Simulation summary

We ran transition-state theory with Eckart tunneling on ωB97M-V//ωB97X-D3(BJ) on the gas-phase protolysis IrCp(CO)2 + HCOOH → Ir(HCOO)(CO)2 + CpH (remark: this method missed its lab check on rates; part of the path wasn't followed, so the barrier may be higher) and found that its log10 of the high-pressure-limit rate constant (cm³ molecule⁻¹ s⁻¹) at 100 °C is -28.6, its log10 of the high-pressure-limit rate constant (cm³ molecule⁻¹ s⁻¹) at 200 °C is -25.8, its log10 of the high-pressure-limit rate constant (cm³ molecule⁻¹ s⁻¹) at 300 °C is -23.9 and its log10 of the high-pressure-limit rate constant (cm³ molecule⁻¹ s⁻¹) at 400 °C is -22.6.

We ran transition-state theory with Eckart tunneling on CCSD(T)//ωB97X-D3(BJ) on the oxygen-transfer redox reaction WO$_{2}$Cl$_{2}$(g) + CO(g) → WOCl$_{2}$(g) + CO$_{2}$(g) (remark: the same calculation in ωB97M-V missed its lab check on rates; needs a change of spin, so may be far slower; strong spin-orbit coupling is left out; its basis overbinds saddles with such heavy atoms, so the barrier is probably too low) and found that its log10 of the high-pressure-limit rate constant (cm³ molecule⁻¹ s⁻¹) for the singlet pathway at 100 °C is -31.4, its log10 of the high-pressure-limit rate constant (cm³ molecule⁻¹ s⁻¹) for the singlet pathway at 200 °C is -27.3, its log10 of the high-pressure-limit rate constant (cm³ molecule⁻¹ s⁻¹) for the singlet pathway at 300 °C is -24.8 and its log10 of the high-pressure-limit rate constant (cm³ molecule⁻¹ s⁻¹) for the singlet pathway at 400 °C is -23.1.

We ran transition-state theory with Eckart tunneling on PW6B95-D3(BJ)//ωB97X-D3(BJ) on the gas-phase formation of SiHI(CH$_{3}$)$_{2}$ and CH$_{4}$ from SiH(CH$_{3}$)$_{3}$ and HI by protonolysis (remark: the same calculation in ωB97M-V missed its lab check on rates) and found that its log10 of the high-pressure-limit rate constant (cm³ molecule⁻¹ s⁻¹) at 100 °C is -31.7, its log10 of the high-pressure-limit rate constant (cm³ molecule⁻¹ s⁻¹) at 200 °C is -27.7, its log10 of the high-pressure-limit rate constant (cm³ molecule⁻¹ s⁻¹) at 300 °C is -25.1 and its log10 of the high-pressure-limit rate constant (cm³ molecule⁻¹ s⁻¹) at 400 °C is -23.3.

When the gas-phase oxidative addition of CH3CH2I to RhCl(PF3) to form Rh(C2H5)ClI(PF3) is calculated with transition-state theory with Eckart tunneling on CCSD(T)//ωB97X-D3(BJ) (remark: the same calculation in ωB97M-V missed its lab check on rates; needs a change of spin, so may be far slower; overstated, as the saddle lies below the reactants; may be far slower at low pressure; backside and radical paths weren't searched; its basis overbinds saddles with such heavy atoms, so the barrier is probably too low), the log10 of the high-pressure-limit rate constant (cm³ molecule⁻¹ s⁻¹) for the singlet pathway at 100 °C is -9.6, the log10 of the high-pressure-limit rate constant (cm³ molecule⁻¹ s⁻¹) for the singlet pathway at 200 °C is -9.6, the log10 of the high-pressure-limit rate constant (cm³ molecule⁻¹ s⁻¹) for the singlet pathway at 300 °C is -9.7 and the log10 of the high-pressure-limit rate constant (cm³ molecule⁻¹ s⁻¹) for the singlet pathway at 400 °C is -10.2.